HSE06-D3(BJ)//r2SCAN+rVV10 run on silanol-terminated SiO₂(101) in the α-cristobalite structure, α_OH = 4.9 OH/nm² (single silanols only), reaction O-Ge(OMe)3* + Sb(SiMe3)3 → O-Ge(OMe)2(Sb(SiMe3)2)* + SiMe3(OMe) (ligand swap with a co-reactant; following O-H* + Ge(OMe)4 → O-Ge(OMe)3* + MeOH; the grafted Ge is bonded to one O of the surface), cell cross-section 1.63 nm² parallel to the surface (remark: not checked against measurements) finished: forward reaction barrier from the adsorbed state = 0.91 eV, relative energy of the transition state (zero = separated reactants) = 0.01 eV, reverse activation energy from the adsorbed products = 1.85 eV, overall kinetic barrier for reaction and desorption (largest cumulative climb between any state and a later one) = 0.91 eV